Simulation summary

Task: estimate the r²SCAN result for Zr2Pt2GaSb (I-42d, #122) (ε_[110] = +2.4%, uniaxial).
Answer: average volume per atom 21 Å³/atom

Q: What does HSE06 give for NbZr3 (Pmm2) (on the lattice of HfZr3)?
A: The DOS within ~0.2 eV of E_F is 1.185 states/eV per atom and the mean magnitude of the group velocity on the Fermi surface is 3.910 10⁵ m/s.

Q: What does LDA give for CaSc2Pd3 (P4/mmm)?
A: The DOS within ~0.2 eV of E_F is 0.590 states/eV per atom.

Task: estimate the BLYP result for Mo2Rh3Ag3 (Amm2, #38).
Answer: DOS within ~0.2 eV of E_F 0.963 states/eV per atom

Q: What does MACE-MPA-0 (machine-learned potential) give for AgBi3Se6 (P-1, #2) (remark: without LO-TO splitting)?
A: The highest Γ-point phonon frequency is 193 cm-1.

Q: What does HSE06 give for CdZn3Se2Te2 (R3m, #160) (ε_[11-20] = +2.25%, uniaxial)?
A: The lattice parameter a is 4.250 Å, the lattice parameter c is 41.94 Å, the ρ_calc is 5.399 g/cm³, the average nearest-neighbor distance is 2.563 Å, the minimum distance from Te to its nearest neighbors is 2.633 Å and the d_max from Te to its first coordination shell is 2.761 Å.

Q: What does HSE12s+SOC give for CaLiLuIn (F-43m, #216)?
A: The lowest Γ-point phonon frequency excluding acoustic modes (imaginary reported as negative) is 99.71 cm-1.

Task: estimate the MS-B86bl result for Ti2TaAl (Fm-3m, #225).
Answer: average volume per atom 17 Å³/atom